compound  space group  case  theory  remark  E_form [eV atom⁻¹]  expt.
CoPt2PdSi4  Pm, monoclinic  -  PET-OMat-S (machine-learned potential)  -  -0.60  -
manganese silicide  F-43m, cubic  -  PBE+D2  doubtful: it includes the strain energy of another functional's geometry  0.79  MnSi (P213): formation enthalpy = -14.48 kcal/mol (298 K)
Cr3CN2  P-3m1, trigonal  -  PW91  doubtful: it includes the strain energy of another functional's geometry  -0.37  -
TaMoS3Se  P3m1, trigonal  -  PET-OMAD-S (machine-learned potential)  doubtful: it includes the strain energy of another functional's geometry  -0.98  -
IrCoNi2Si4  Pm, monoclinic  -  DFT-PBE  doubtful: it includes the strain energy of another functional's geometry  -0.52  -
titanium(III) nitride  -  -  DFT-PBE  -  -1.81  formation enthalpy = -337.86 kJ/mol (298 K)
ordered Sn0.5Si0.5C  P3m1, trigonal  ordering with P3m1 symmetry, 38% of pairs unlike  PET-OMAD-S+D3(BJ) (machine-learned potential)  -  0.36  -
lead metastannate  Amm2, orthorhombic  -  DFT-PBE  -  -1.38  -
GeSi4C4Sn  P3m1  -  optB88-vdW  doubtful: it includes the strain energy of another functional's geometry  0.25  -
ScBAl2N4  Pm  -  DFT-PBEsol  -  -1.28  -
WTiS2Se2  P-6m2, hexagonal  -  PBE+D3(BJ)  -  -0.92  -
ordered WSe0.5Te1.5  P-6m2, hexagonal  ordering with P3m1 symmetry, 0% of pairs unlike  PET-OMat-S (machine-learned potential)  doubtful: it includes the strain energy of another functional's geometry  -0.16  -